LCBOP (force field) gives C<sub>i</sub> (q = 0) in carbon (C) (R-3m) (36-atom cell, from the pure elements) (remark: doubtful: it includes the strain energy of another functional's geometry) a formation energy E<sub>f</sub> of 9.58 eV.
PW91 predicts that a neutral Sn interstitial in RbSn2AsBr2 (P-6m2) (24-atom cell, from the pure elements) (remark: doubtful: it includes the strain energy of another functional's geometry) has a formation energy E<sub>f</sub> of 1.22 eV.
MACE-MPA-0 (machine-learned potential) gives a neutral K vacancy in KHgSb (P63/mmc) (24-atom cell, from the pure elements) a formation energy E<sub>f</sub> of 1.54 eV.
PBE predicts that a neutral Tl vacancy in Cr2Tl (I4/mmm) (27-atom cell, Tl-rich) (remark: doubtful: it includes the strain energy of another functional's geometry) has a formation energy E<sub>f</sub> of -0.05 eV.
LDA predicts that Sc<sub>In</sub> (q = 0) in Sc<sub>3</sub>In<sub>2</sub>N<sub>5</sub> (R-3m) (30-atom cell, from the pure elements) (remark: doubtful: it includes the strain energy of another functional's geometry) has a formation energy E<sub>f</sub> of -4.66 eV.
PBE predicts that V<sub>Al</sub> (q = 0) in B<sub>2</sub>AlAsSb<sub>2</sub> (P3m1) (24-atom cell, from the pure elements) (remark: doubtful: it includes the strain energy of another functional's geometry) has a formation energy E<sub>f</sub> of 1.53 eV.
PET-OMat-S (machine-learned potential) predicts that Mg<sub>i</sub> (q = 0) in Mg<sub>2</sub>Hg<sub>2</sub>ZnTe<sub>5</sub> (Cm) (30-atom cell, from the pure elements) has a formation energy E<sub>f</sub> of -0.39 eV.
LDA predicts that V<sub>Al</sub> (q = 0) in Ga<sub>5</sub>AlAs<sub>6</sub> (P3m1) (48-atom cell, from the pure elements) (remark: doubtful: it includes the strain energy of another functional's geometry) has a formation energy E<sub>f</sub> of 3.87 eV.
PBEsol gives a neutral Si vacancy in ThFe2CSi (Cmcm) (30-atom cell, from the pure elements) (remark: doubtful) a formation energy E<sub>f</sub> of 4.59 eV.
PBE gives V<sub>Si</sub> (q = 0) in orthorhombic platinum monosilicide (under -2% of biaxial strain in the (001) plane, 32-atom cell, Pt-rich) (remark: doubtful: it includes the strain energy of another functional's geometry) a formation energy E<sub>f</sub> of -1.07 eV.
LDA predicts that a neutral Se vacancy (site 3 of 3) in Sb4SSe3Te2 (P1) (30-atom cell, from the pure elements) (remark: doubtful: it includes the strain energy of another functional's geometry) has a formation energy E<sub>f</sub> of 1.79 eV.
PBE gives a neutral Ca-on-Zn antisite in CaZnPI (R3m) (28-atom cell, from the pure elements) a formation energy E<sub>f</sub> of -2.26 eV.
PBE gives V<sub>N</sub> (q = 0) in Ba<sub>3</sub>N (P-31m) (24-atom cell, Ba-rich) a formation energy E<sub>f</sub> of 0.54 eV.
SevenNet-0+D3(BJ) (machine-learned potential) gives a neutral H interstitial in La4Ti3O12 (R-3) (38-atom cell, from the pure elements) a formation energy E<sub>f</sub> of 0.25 eV.
PET-OMAD-S+D3(BJ) (machine-learned potential) predicts that V<sub>Te</sub> (q = 0) in Ga<sub>4</sub>TeSe<sub>3</sub> (P3m1) (32-atom cell, from the pure elements) has a formation energy E<sub>f</sub> of 1.78 eV.
LDA predicts that V<sub>Si</sub> (q = 0) (4-fold site) in CeIr<sub>2</sub>Si<sub>2</sub> (P4/nmm) (30-atom cell, from the pure elements) has a formation energy E<sub>f</sub> of 2.51 eV.
SevenNet-l3i5 (machine-learned potential) predicts that a neutral In-on-Ga antisite (site 4 of 4) in InGa4Al2Sb7 (Cm) (42-atom cell, from the pure elements) has a formation energy E<sub>f</sub> of 0.02 eV.
r²SCAN+rVV10 gives V<sub>Ta</sub> (q = 0) (10-fold site) in Ta<sub>3</sub>GeSi<sub>5</sub> (C2) (27-atom cell, from the pure elements) (remark: doubtful: it includes the strain energy of another functional's geometry) a formation energy E<sub>f</sub> of 3.47 eV.
PBEsol gives V<sub>Pd</sub> (q = 0) (12-fold site) in NaYPd<sub>10</sub> (P6/mmm) (36-atom cell, from the pure elements) a formation energy E<sub>f</sub> of 1.08 eV.
PET-OMAD-S+D3(BJ) (machine-learned potential) predicts that Mo<sub>W</sub> (q = 0) (site 3 of 3) in W<sub>3</sub>MoS<sub>2</sub>Se<sub>6</sub> (P3m1) (36-atom cell, from the pure elements) has a formation energy E<sub>f</sub> of -0.31 eV.
PBE gives V<sub>In</sub> (q = 0) in Ag<sub>6</sub>ZnIn (P4/mmm) (32-atom cell, from the pure elements) a formation energy E<sub>f</sub> of 0.76 eV.
PBEsol predicts that V<sub>Ta</sub> (q = 0) in TiTaSi<sub>2</sub> (P-6m2) (36-atom cell, from the pure elements) (remark: doubtful) has a formation energy E<sub>f</sub> of 2.08 eV.
PBEsol gives Li<sub>i</sub> (q = 0) in YSc<sub>2</sub>N<sub>3</sub> (C2/m) (24-atom cell, from the pure elements) (remark: doubtful: it includes the strain energy of another functional's geometry) a formation energy E<sub>f</sub> of 2.14 eV.
PBEsol gives Zn<sub>Mg</sub> (q = 0) (site 2 of 2) in MgCdZnTe<sub>3</sub> (P3m1) (48-atom cell, from the pure elements) a formation energy E<sub>f</sub> of 0.91 eV.